Computed values

GaIrRhSc (Pmmm)
functional: DFT-r2SCAN
average interband ε₂ between 800 and 2500 nm: 39

RhGe2Te2Se2 (C2/m)
functional: r2SCAN+rVV10
average interband ε₂ between 800 and 2500 nm: 12

Zn2Rh4TiGe (P4/mmm)
functional: DFT-r2SCAN
average interband ε₂ between 800 and 2500 nm: 20

Co4UB (P6/mmm)
functional: DFT-r2SCAN
average interband ε₂ between 800 and 2500 nm: 47

Sn2Pd6Sc (C2/m)
functional: DFT-r2SCAN
average interband ε₂ between 800 and 2500 nm: 42

Y4GaTeSe2 (P2/m)
functional: r2SCAN+rVV10
average interband ε₂ between 800 and 2500 nm: 15

AlCo5Ti4 (P4/mmm)
functional: DFT-r2SCAN
average interband ε₂ between 800 and 2500 nm: 18

AgCu7 (Fmmm)
functional: DFT-r2SCAN
average interband ε₂ between 800 and 2500 nm: 1.8

Co4CaGe6 (I-42m)
functional: DFT-r2SCAN
average interband ε₂ between 800 and 2500 nm: 12

Au3Ag2Cu2 (Cmmm)
functional: DFT-r2SCAN
average interband ε₂ between 800 and 2500 nm: 18

Ti3GeN (Cmcm)
functional: DFT-r2SCAN
average interband ε₂ between 800 and 2500 nm: 33

ZrPS (Immm)
functional: DFT-r2SCAN
average interband ε₂ between 800 and 2500 nm: 7.1

ScBC (P6_3/mmc)
functional: DFT-r2SCAN
average interband ε₂ between 800 and 2500 nm: 30

Rh3Ni3MgP4 (P-6m2)
functional: DFT-r2SCAN
average interband ε₂ between 800 and 2500 nm: 34

Ir2BaP2 (C2/c)
functional: DFT-r2SCAN
average interband ε₂ between 800 and 2500 nm: 20

Ni6MoTa (Pmm2)
functional: DFT-r2SCAN
average interband ε₂ between 800 and 2500 nm: 40